Calculated properties

When YHfSbO6 (P312) is calculated with r2SCAN, the mean electron effective mass is 0.48 electron masses.

We ran PBEsol on LiCdTeI (R3m) and found that its mean electron effective mass is 0.13 electron masses.

When potassium zinc oxide (K<sub>2</sub>ZnO<sub>2</sub>) (I4/mmm) is calculated with r2SCAN, the mean electron effective mass is 0.64 electron masses.

We ran BEEF-vdW on Cs2K3NaH4Br2 (Amm2) and found that its mean electron effective mass is 0.60 electron masses.